DFT results

TASK predicts that the (110) Al₂SbBi surface (I-42d, tetragonal) (13.3 Å thin film) has an electron affinity of 3.58 eV.
HSE06 hybrid DFT gives Zn₂CuPd₆ (Fmmm, orthorhombic) a density of states within about 0.4 eV of the Fermi energy of 0.320 states/eV per atom.